{"compound": "Ti2Ag", "space_group": "I4/mmm, #139", "method": "DFT-PBEsol", "basal-plane ρλ [10⁻¹⁶ Ω m²]": 16.14, "ρλ figure of merit for c-axis transport [10⁻¹⁶ Ω m²]": 9.899}
{"compound": "ZrVB2", "space_group": "P4/mmm, #123", "system": "fixed ZrVC2 cell", "method": "DFT-PBEsol", "basal-plane ρλ [10⁻¹⁶ Ω m²]": 9.101, "ρλ figure of merit for c-axis transport [10⁻¹⁶ Ω m²]": 8.439}
{"compound": "L12 ScAl3", "space_group": "Pm-3m", "system": "+0.8% biaxial strain in the (111) plane", "method": "DFT (r2SCAN)", "basal-plane ρλ [10⁻¹⁶ Ω m²]": 13.37, "ρλ figure of merit for c-axis transport [10⁻¹⁶ Ω m²]": 13.29, "energy relative to the unstrained structure [meV atom⁻¹]": 1.440, "average of the two in-plane principal stresses (tension taken as positive) [GPa]": 1.702}
{"compound": "TiRhAl2", "space_group": "P4/mmm, #123", "method": "PW91", "basal-plane ρλ [10⁻¹⁶ Ω m²]": 8.812, "ρλ figure of merit for c-axis transport [10⁻¹⁶ Ω m²]": 15.78}